Zr4GaGe7 in C2; r²SCAN+rVV10; electronic density of states near the Fermi level (within about 0.4 eV): 0.222 states/eV per atom
K2RuO2F4 in C2/m; HSE12; computed maximum gap around the Fermi energy: 3.749 eV; computed electronic gap between occupied and empty levels: 3.749 eV